Simulation summary

OH-terminated α-cristobalite SiO2(101) with 4.9 single Si-OH groups per nm², band of the bend of OH bonded to Si (mixed with the Si-O stretch of OH bonded to Si; one mode per cell) at the reacting site before the step O-HfCl3* + H2S → O-HfCl2(SH)* + HCl (earlier: HfCl4 binds at O-H and loses Cl as HCl), 1.6 nm² surface cell
functional: r2SCAN+rVV10
weight of the assigned motion in the band: 52 %